Simulation summary

According to r2SCAN+rVV10, the reaction B-C + HBr → B-Br + H-C of one molecule with one B-C bond in a-SiBCN (8 at.% H, Si28B24N54C8H10 supercell) (at one 1.65 Å bond picked as typical, with the attacked B bonded to 2 N and 1 C, and the leaving C to 3 B and 1 Si at angles of 103°, 113° and 117° to the bond) (remark: the glass is a bond-switching model; this glass's gap and easiest reactions may be those of defects; the molecule splits at another bond first) has a ZPE correction to ΔE_rxn (relative to the separated gas molecule and glass) of 0.15 eV.